Computed values

triclinic Cd$_4$Sn$_4$PNAs$_6$ (P1) by SevenNet-0+D3(BJ) (machine-learned potential) → lowest optical phonon at the zone centre (negative if imaginary) 29.42 cm⁻¹
Sb2Ga2S5Se (C2) by DFT-PBEsol → lowest optical phonon at the zone centre (negative if imaginary) 34.61 cm⁻¹
rhombohedral HfCuF$_6$ (R$\bar{3}$) by SevenNet-0 (machine-learned potential) → lowest optical phonon at the zone centre (negative if imaginary) 45.54 cm⁻¹
L10 NiFe, +0.75% uniaxial strain along [110] by MEAM (force field) → lowest optical phonon at the zone centre (negative if imaginary) 156.6 cm⁻¹